DFT results

| formula | symmetry | system | method | remark | linear birefringence (e-ray index minus o-ray index) | experiment |
|---|---|---|---|---|---|---|
| Li$_8$O$_6$Pb | R$\bar{3}$ | - | DFT-PBE | doubtful | 0.065 | - |
| ilmenite-type MgSnO3 | R-3 | - | DFT-PBEsol | doubtful | -0.093 | - |
| BaS | Fm$\bar{3}$m | using the PbS cell parameters | DFT-PBEsol | - | 0.000 | - |
| rosiaite (O$_6$PbSb$_2$) | - | - | DFT-PBEsol | doubtful | -0.043 | - |
| AlInO$_3$ | P6$_3$/mmc | under 4.5 GPa pressure | DFT-PBEsol | doubtful | -0.053 | - |
| tetragonal O$_3$PbTi | P4mm | - | DFT-PBEsol | doubtful | -0.111 | - |
| zinc-blende CdTe | F-43m | - | PBE+D3 | - | 0.000 | - |
| zinc-blende CdS | F$\bar{4}$3m | under 4 GPa pressure | DFT-PBE | - | 0.000 | CdS (P63mc) at ambient pressure: size of the birefringence 0.023 (cadmium yellow pigment) |
| AgLaO$_2$ | R$\bar{3}$m | under 5 GPa pressure | DFT-PBEsol | doubtful | -0.099 | - |
| Cl$_6$K$_2$Pd | Fm$\bar{3}$m | - | DFT-PBE | - | 0.000 | - |
| O$_3$SrTi | P4mm | - | DFT-r2SCAN | doubtful: two programs disagree under PBEsol | -0.038 | O3SrTi (phase not stated): size of the birefringence 0.001 (single crystal, 99% 18O-substituted, ferroelectric, approximate low-temperature maximum, zero field, rotating analyzer) |
| AgI | F$\bar{4}$3m | sphalerite-type input structure | DFT-PBEsol | - | 0.000 | AgI (iodyrite, P63mc): size of the birefringence 0.01 (single crystal, at 589 nm) |
| CaH$_2$O$_2$ | P$\bar{3}$m1 | - | PBE+D3(BJ) | doubtful | -0.067 | size of the birefringence 0.029 (portlandite, optically negative) |
| GaP | F$\bar{4}$3m | using the GaAs cell parameters | DFT-PBE | - | 0.000 | - |
| Cs3Bi | Fm-3m | at 2 GPa | DFT-PBE | - | 0.000 | - |
| zinc-blende TeZn | - | - | DFT-PBEsol | - | 0.000 | - |